Simulation summary

At the r²SCAN level, Ta5Ru6Sb [Immm] shows a D(E_F) with spin-orbit interaction of 0.61 per eV per atom.
At the r²SCAN level, La₄PtCu₃ [Pmm2] shows a ħω_p of 3.41 eV, a root-mean-square Fermi velocity of 3.66 ×10⁵ m/s, a ρλ of 16.9 ×10⁻¹⁶ Ω m², a lowest free-carrier plasma energy of 2.83 eV, a highest plasma frequency ω_p in any direction of 3.89 eV and a ρλ along the most favorable axis of 13.0 ×10⁻¹⁶ Ω m².
At the r²SCAN level, Y₂NiGa₃ [P3m1] shows a 400–700 nm absorption cross section per volume of a sphere in water in the small-particle limit of 17 μm²/μm³ and a 700–1350 nm absorption cross section per volume of a sphere in water in the small-particle limit of 5.5 μm²/μm³.
At the r²SCAN+rVV10 shifted to the HSE06 gap level, Tl₂Ba(SeO₃)₂ [R3̄m] shows a direct absorption edge (α = 1 μm⁻¹) of 4.86 eV, a theoretical optical absorption onset relative to E_g of 0.21 eV, a direct absorption edge (α = 10 μm⁻¹) of 5.39 eV, a coefficient of direct absorption for 589 nm light of 0.00 per μm and an ideal solar cell efficiency for a 0.5 μm thick absorber with direct absorption only of 0.0 %.
According to r²SCAN, Mg₃SiO₄F₂ norbergite has an average electron effective mass of 0.46 m_0.
According to r²SCAN+rVV10, C₄H₁₂B₁₀O₄ [P1̄] has an electron DOS effective mass of 3.1 m_0, a N_c at 300 K of 1.4e+20 cm⁻³, an energy of the next conduction band above the lowest one of 0.99 eV, a m_h of 4.0 m_0, a DOS effective mass m*_DOS (holes) of 9.3 m_0 and a valence band effective density of states N_v at 300 K of 7.2e+20 cm⁻³.
According to r²SCAN+U, PaPu6O12 [R-3] has a cell volume per atom of 15.5 Å3/atom.
According to HSE06, AlNb₃(PO₄)₆ [R3] has a theoretical band-gap energy of 4.50 eV.
At the r²SCAN+rVV10 level, C₈H₆FNO [P2₁] shows a shear modulus μ of 4.8 GPa, a Young's modulus of elasticity of 13.0 GPa, a Poisson's ratio of 0.34, a volumetric mass density of 1.54 g/cm³, a bulk modulus B of 12.6 GPa and an elastic anisotropy index Aᵁ of 0.86.
According to r²SCAN+rVV10, CsRbAuAs [Ama2] has an E_hull of 7 meV per atom, a cohesive energy of 2.72 eV atom⁻¹, a volumetric mass density of 6.03 g/cm³ and an energy of formation including the spin-orbit interaction of -0.592 eV atom⁻¹.
At the r²SCAN+rVV10 level, K₂MgHgI₆ [P1] shows a mean net atomic charge of K from Bader analysis of 0.85 e, a mean net atomic charge of Mg from Bader analysis of 1.65 e, a mean net atomic charge of Hg from Bader analysis of 0.42 e and a mean net atomic charge of I from Bader analysis of -0.63 e.
According to r²SCAN+U, LuWO4 [P2/c] has a mean net atomic charge of Lu from Bader analysis of 2.27 e, a mean net atomic charge of W from Bader analysis of 2.82 e and a mean net atomic charge of O from Bader analysis of -1.27 e.
According to r²SCAN, Mg₂PdSi₂ [C2/m] has a mean imaginary dielectric constant ε₂ due to interband transitions at wavelengths of 800 to 2500 nm of 24.
At the r²SCAN level, Sc₄Ni₃Ru [P4/mmm] shows an average Bader volume per Sc atom of 10.6 Å³, an average Bader volume per Ni atom of 20.3 Å³ and an average Bader volume per Ru atom of 22.9 Å³.
At the r²SCAN level, Hf₂NbSn [P4/mmm] shows a mean net atomic charge of Hf from Bader analysis of 0.83 e, a mean net atomic charge of Nb from Bader analysis of -0.33 e and a mean net atomic charge of Sn from Bader analysis of -1.34 e.
According to r²SCAN, Zr4SnSb7 [Pm] has a mean net atomic charge of Zr from Bader analysis of 1.45 e, a mean net atomic charge of Sn from Bader analysis of -0.33 e and a mean net atomic charge of Sb from Bader analysis of -0.78 e.